Simulation summary

Q: What does RPBE on r2SCAN geometries give for amorphous MoN with one Mo atom replaced by Pt (avg. over sites) (remark: not checked against measurements; a learned potential made the glass)?
A: The substitution energy (against bulk Pt and bulk Mo) is 2.34 eV.

Task: estimate the DFT-HSE06 result for 3 H added to a Ga vacancy near the interface of a-Al2O3 deposited on a-InGaZnO4 (z = 2.2 Å into amorphous InGaZnO4, with z = 0 at interface 1) (remark: one site in one model; includes a wider rearrangement of the stack; not checked against measurements).
Answer: passivation reaction energy (negative if exothermic) exchanging atoms with H2 molecules (Fermi level at mid-gap of amorphous InGaZnO4) -6.30 eV

Q: What does DFT-r2SCAN give for Co on the Al site in aluminum nitride (net spin moment: 5 μB for charge +1, 4 μB for charge 0) (remark: such values missed their lab check)?
A: The relaxation energy (charge +1, from the geometry of charge 0) is 0.49 eV, the Huang Rhys factor (charge +1, from the geometry of charge 0) is 5.5, the effective phonon energy (charge +1, along the +1/0 configuration coordinate) is 77 meV, the relaxation energy (charge 0, from the geometry of charge +1) is 0.51 eV, the Huang Rhys factor (charge 0, from the geometry of charge +1) is 5.7 and the effective phonon energy (charge 0, along the +1/0 configuration coordinate) is 80 meV.

Q: What does PBEsol on HSE06 geometries give for In on Ge's site next to S on Ge's site in diamond-cubic Ge (Fd-3m) (at the measured lattice, charge 0, spin 1/2, about C3v symmetry, nucleus: Ge with 3 Ge at 2.45 Å and 1 S at 2.47 Å, with the most spin, mean of 3 alike) (remark: the cell is far too small for this state; sensitive to the k-mesh; the isotropic part lacks core polarization)?
A: The isotropic ⁷³Ge hyperfine coupling a is -38.3 MHz and the axial ⁷³Ge hyperfine coupling b (A∥ = a + 2b) is -3.76 MHz.

Task: estimate the r2SCAN+rVV10 with HSE06 band edges result for Sr on the Pb site in B1 lead sulfide (remark: this method missed its lab check).
Answer: only stable charge 0.00 e

Task: estimate the r2SCAN + T-matrix and Boltzmann transport result for a substitutional Mo dopant in diamond (carbon) (Mo relaxes away from the ideal site, net defect charge +2, phonon scattering by carriers not included) (remark: this method missed its lab check on dopants that give free carriers).
Answer: threshold defect concentration (lowering the lattice thermal conductivity at 300 K by 10%) 8.6e+17 cm⁻³ and threshold defect concentration (lowering the lattice thermal conductivity at 300 K by 50%) 1.2e+19 cm⁻³

Task: estimate the G0W0@ωB97X-D3(BJ)//ωB97X-D3(BJ) result for gaseous GaMe3(C2H4) (name: (ethylene)trimethylgallium).
Answer: binding energy of occupied level 1 (counted from the highest, with levels of like energy grouped) 9.4 eV

Q: What does ωB97M-V/SMD//B3LYP-D4 give for the aqueous cleavage of the Si-O bond of Si(CH3)3-OSiH3 (a cluster model of a low-k organosilicate) by HF with acetic acid (reactants plus 3 explicit H2O, preformed etchant complex conc. 1 M, direct non-adduct route) (remark: this method missed its lab check)?
A: The Gibbs energy of the reactant complex relative to the separated reactants (25 °C) is 23.3 kJ/mol.

Task: estimate the DFT-r2SCAN result for an O atom (bonded to 3 In; 3.94 Å from the defect) at an O vacancy with one H 3.7 Å away (charge -1; as H on metal; the missing O was bonded to 1 In, 1 Ga and 1 Zn; the metals nearest to the vacant site are In at 2.2 Å, In at 2.6 Å, Ga at 3.3 Å, Zn at 3.6 Å and Ga at 3.8 Å) in In-Ga-Zn oxide (amorphous, 2:1:1 metal atomic ratio) (remark: not checked against measurements; a learned potential made the glass; it may ionize in a larger cell; metals trap two of the electrons, and in HSE06 such forms are almost never as stable as charge +1; includes a lasting rearrangement of the glass; without the cell's charged background, about 0.2 eV higher per unit of positive charge; with the core hole its sign may differ).
Answer: initial-state O 1s binding-energy shift (relative to its element's mean in the defect-free film) -0.32 eV and initial-state O 1s binding-energy shift (relative to the same atom without the defect) -0.12 eV

Task: estimate the DFT-PBEsol result for polar orthorhombic Hf0.5Zr0.5O2 (space group Pca2_1) with 3.12% of the cations replaced by Zn and 3.12% by W (zero pressure, one Hf15Zr15ZnWO64 SQS).
Answer: mean static permittivity (at fixed strain) 25.3, static permittivity along the long axis a (at fixed strain) 22.2, static permittivity along b (at fixed strain) 27.8 and static permittivity along the polar axis c (at fixed strain) 26.0

Task: estimate the HSE06 + one-dimensional multiphonon theory result for a Ge-site vacancy in hexagonal germanium dioxide (net spin moment: 1 μB for charge -3, 0 μB for charge -4) (remark: one charge is never the lowest (negative U); an unsure charge correction; the carrier changes its orbital on the way; one vibration describes it poorly; from an extrapolated curve; other routes probably dominate; such values missed their lab check badly, and real capture can be far faster).
Answer: direct multiphonon capture cross-section at 300 K (hole capture at charge -4) 5.3e-20 cm², direct multiphonon capture cross-section at 150 K (hole capture at charge -4) 1.5e-20 cm², direct multiphonon capture cross-section at 450 K (hole capture at charge -4) 2.9e-19 cm², direct multiphonon capture coefficient at 300 K (hole capture at charge -4) 1.9e-13 cm³/s and activation energy of the capture cross-section near 300 K (hole capture at charge -4) 0.08 eV

Task: estimate the r2SCAN+rVV10 with HSE06 band edges + a hydrogenic model with r2SCAN's band mass result for C on the Te site in monoclinic BiSbTe3 (P2/m) (chemically ordered alloy, host site 1a with 4 Sb/2 Bi coordination, d_avg = 3.21 Å, in the growth limit that most favors the defect, μ_C = 0 eV and μ_Te = -0.22 eV vs. the elements) (remark: an unsure finite-size correction; not checked against measurements).
Answer: formation energy with Fermi level at valence band top (charge 0) 4.80 eV and formation energy with Fermi level at valence band top (charge -1) 4.80 eV

Q: What does PBEsol ΔSCF on r2SCAN+rVV10 geometries give for a surface In atom (bonded to 3 P, and to O of the adsorbate; 0.4 Å below the adsorbate-free surface's top heavy atom) beside intact adsorbed hexafluoroacetylacetone (enol) on clean InP(110) (adsorbate coverage of 0.68 per nm²) (remark: its lab check passed, but had no case like this; its calibration, in a metal, may not carry over)?
A: The core-level In 3d5/2 binding energy (from the vacuum level of the adsorbate-free surface, calibrated to one measured line) is 448.93 eV.

Task: estimate the r2SCAN ΔSCF on r2SCAN+rVV10 geometries result for a C atom (bonded to 3 H and C) of intact adsorbed Si(nPr)(OMe)3 on hydroxylated monoclinic ZrO2(-111), with 4.5 bridging OH per nm² (coverage 0.75 per nm²) (remark: not checked against measurements; a bond of the surface opens).
Answer: core-level C 1s binding-energy shift (relative to C bonded to 3 H and C in gaseous Si(nPr)(OMe)3) -0.11 eV, initial-state part of the C 1s shift (relative to C bonded to 3 H and C in gaseous Si(nPr)(OMe)3) 0.67 eV and final-state (screening) part of the C 1s shift (relative to C bonded to 3 H and C in gaseous Si(nPr)(OMe)3) -0.78 eV

Task: estimate the harmonic transition-state theory on rev-vdW-DF2 result for the reaction CH3CH2OH* → CH3CHOH* + H* on Ru(0001) precovered with 2.5 acac per nm² (1.59 nm² cell, acac: acetylacetonate) (remark: this method missed its lab check on clean surfaces' barriers; any barrier to entering the layer is left out).
Answer: log10 of the reaction probability per collision from the gas (300 °C, if the layer doesn't block it) -4.5

Task: estimate the r2SCAN on r2SCAN+rVV10 geometries result for an O atom (bonded to O, and to Ga of the surface) of intact adsorbed O2 on clean GaN(10-10) (adsorbate coverage of 1.01 per nm²).
Answer: Bader charge of O (ground state) -0.61 e

Task: estimate the HSE06 on r2SCAN geometries result for an O atom (neighbours Zn at 1.89 Å (which has 4 O), Zn at 1.98 Å (4 O), Zn at 2.04 Å (3 O), Zn at 2.14 Å (4 O); 2.98 Å from the defect) at interstitial H (charge -1; as H on metal; nearest metals Zn at 1.6 Å, Zn at 1.8 Å, Ga at 3.2 Å, Ga at 3.4 Å and Zn at 3.5 Å) in amorphous Ga-Zn oxide (Ga:Zn = 1:2) (remark: such values missed their lab check; a learned potential made the glass; usually not the lowest form at this charge; includes a lasting rearrangement of the glass; the sign means little, as η is near 1).
Answer: quadrupole coupling C_Q of ¹⁷O 1.88 MHz and field-gradient asymmetry η 0.99

Q: What does DFT-r2SCAN give for InAlP2 in space group P-4m2 doped to 3.4×10²⁰ cm⁻³ with O on the P sublattice (1.56% of sites) (ordered alloy, neutral dopants in a periodic supercell, undoped r2SCAN lattice parameters, without SOC) (remark: not checked against measurements)?
A: The calculated mean energy of the lowest majority-spin impurity band in the gap (above the valence band edge) is 0.46 eV, the calculated bottom of the lowest majority-spin impurity band in the gap (above the valence band edge) is 0.26 eV, the calculated top of the lowest majority-spin impurity band in the gap (above the valence band edge) is 0.52 eV, the filling of the lowest majority-spin impurity band in the gap is 100 %, the share on O of the lowest majority-spin impurity band in the gap is 11 % and the share on O's neighbors of the lowest majority-spin impurity band in the gap is 40 %.

Task: estimate the DFT-r2SCAN result for Os migration by the vacancy mechanism in Cu (Fm-3m) (on Cu's site, paired with a vacancy of Cu) (remark: this method missed its lab check on differences between solutes).
Answer: activation energy of diffusion with equilibrium vacancies 2.69 eV and activation energy of diffusion at a fixed vacancy concentration 1.53 eV

Q: What does ωB97M-V/C-PCM//B3LYP-D4 give for the aqueous-phase Si-O bond breaking of the silylated oxide or low-k film cluster model Si(OH)3-OSi(CH3)3 by HF and H3O⁺ together (with 3 extra waters treated explicitly, 1 mol L⁻¹ preassembled etchant, via an associative path other than the lowest path identified) (remark: this method missed its lab check)?
A: The Gibbs energy barrier at 25 °C (largest rise from the reactants or any minimum reached first) is 74.4 kJ/mol.

Q: What does r2SCAN ΔSCF give for a Zn atom (with a share of the trapped electrons; neighbours O at 1.92, 1.99 and 2.04 Å; nearest metal Zn at 2.51 Å; 1.68 Å from the defect) at an O vacancy (charge 0; the missing O was bonded to 1 In, 1 Ga and 2 Zn; nearest metals Zn at 1.7 Å, In at 1.7 Å, Zn at 1.8 Å, Ga at 2.4 Å and Ga at 3.6 Å) in In-Ga-Zn oxide (amorphous, 1:4:1 metal atomic ratio) (remark: not checked against measurements; a learned potential made the glass)?
A: The core-level Zn 2p binding-energy shift (relative to its element's mean in the defect-free film) is 0.07 eV.

Q: What does optB88-vdW//rev-vdW-DF2 give for the reaction Ti(N(CH3)2)2Cl2* → Ti(CH3NCH2)(N(CH3)2)Cl2* + H* on Si-terminated C54-TiSi2(111) precovered with 5.1 I per nm² (periodic surface cell of 1.36 square nanometres) (remark: the same calculation in rev-vdW-DF2 missed its lab check on clean surfaces' barriers)?
A: The activation barrier from the adsorbed reactant is 1.23 eV and the energy of the transition state relative to the gas-phase reactant is 0.38 eV.

Task: estimate the DFT-r2SCAN result for a vacancy of Zn next to interstitial H in ZnTe (F-43m) (charge -1, C3v symmetry, local vibrational mode: the highest of 2, mainly a stretch of Te-H).
Answer: isotope shift of the harmonic wavenumber (D in place of the defect's H) -583.6 cm-1 and harmonic H/D wavenumber ratio (D in place of the defect's H) 1.408

Q: What does DFT-r2SCAN give for an O atom (bonded to 3 In and 1 Zn; 2.77 Å from the defect) at interstitial H (charge -1; as H on metal; nearest metals In at 1.8 Å, In at 2.0 Å, Zn at 2.9 Å, Zn at 3.1 Å and In at 3.4 Å) in indium zinc oxide (amorphous, 2 In per 1 Zn) (remark: such values missed their lab check; a learned potential made the glass; usually not the lowest form at this charge)?
A: The quadrupole coupling C_Q of ¹⁷O is 1.54 MHz and the field-gradient asymmetry η is 0.75.